DFT results

Cu₃Pt in No. 221, scandium substitutional on platinum, 1/8 substitution
functional: PBEsol
energy of substitution: -0.15 eV

rhombohedral Bi2Te3 in R-3m, Sc substituting for Bi, 1 in 14
functional: r2SCAN+rVV10
energy of substitution: -2.84 eV

Zn₄ScCa in No. 216, aluminum substitutional on zinc, 1/16 substitution
functional: r2SCAN+D3(BJ)-ATM+SOC
energy of substitution: -0.19 eV

BaPt2 in Fd-3m, Cu substituting for Pt, 1 in 16
functional: HSE06
energy of substitution: 1.16 eV

rhombohedral lithium niobate in No. 161, hydrogen substitutional on lithium, 1/14 substitution
functional: PET-OMat-S (machine-learned potential)
energy of substitution: 2.22 eV

Pt₃RhCa₂Si₄ in No. 21, scandium substitutional on calcium, 1/6 substitution
functional: PBEsol
energy of substitution: -0.10 eV

Pd5AgP in P4/mmm, Cd substituting for Ag, 1 in 4
functional: PBEsol
energy of substitution: -1.11 eV

zinc-blende mercury selenide, calcium substitutional on mercury, 1/16 substitution
functional: LDA
energy of substitution: -2.91 eV